Formula; System; Method; Remark; E_seg relative to the most stable site in bulk Mo (negative if bound) [eV]
O solute occupying an interstitial site at a Σ75 (3 -4 0)/(2 -11 10) asymmetric boundary in bcc Mo, θ = 52.2°; position 119 in the MLIP stability order of 142 sites (most stable = 1), coverage of 0.67 solute atoms per nm²; RPBE; not checked against measurements; -0.83